First-principles data

Q: What does r²SCAN give for the (20-1) surface of Hf4CuSi4 (C2/m, No. 12)?
A: The workfunction is 4.34 eV.

Task: estimate the r²SCAN result for the (001) surface of NaTh4Se5 (I4/mmm, No. 139).
Answer: hydrogen adsorption energy calculated with the r²SCAN functional -0.28 eV, CO adsorption energy (r2SCAN) -1.48 eV and ΔE(H*) − ΔE(CO*) computed with r2SCAN 1.20 eV

Task: estimate the NEVPT2 result for LiNbO3-type ZnTiO3 (R3c).
Answer: d–d excitation energy to the ³T_2(F) state of nickel(II) 1.089 eV, Ni²⁺ ³A_2 → ³T_1(F) transition energy 1.84 eV and Ni²⁺ ³A_2 → ³T_1(P) transition energy 3.42 eV

Task: estimate the the study of a defect (r2SCAN+rVV10, against HSE06's band edges, with one trapped carrier's self-interaction removed) result for H(i) in LaCO (C2/m, No. 12).
Answer: defect formation energy (DFE) with E_F at the center of the band gap, under defect-favoring growth conditions 0.68 eV